* SrCrF6 [Fm-3m]: SCAN calculated energy band gap 0.00 eV
* Ag4SnSiS6 [Cm]: HSE06 calculated direct gap E$_{g}$,dir 1.103 eV
* Mg2RuH6 [Fm-3m], at 6 GPa: WC mean atomic volume 7.4 Å3/atom
* orthorhombic Pd$_{2}$P [Cmc2$_{1}$]: PBEsol frequency of the lowest Γ-point optical mode (negative values denote imaginary frequencies) 55.18 cm-1